{"compound": "Pb2 S1 Se1", "space_group": "Pmmm", "system": "Cl substitutional on Se (site 2 of 2), 1 in 6", "method": "PBEsol", "substitutional energy [eV]": -0.3}
{"compound": "TiCu2Al", "space_group": "Fm-3m", "system": "Pt substituting for Al, 1 in 8", "method": "TM", "DOS near EF (about ±0.4 eV) [states/eV per atom]": 0.402}
{"compound": "tantalum phosphide (TaP)", "space_group": "I4₁md", "system": "(100) slab, 5.0 Å film", "method": "HSE06", "remark": "doubtful: it includes the strain energy of another functional's geometry", "surface energy per unit area [J/m²]": 3.1}
{"compound": "Hg1 In2 Se2 Te2", "space_group": "C2", "system": "Zn substitutional on In (site 1 of 2), 1 in 10", "method": "PBEsol", "substitutional energy [eV]": 0.6}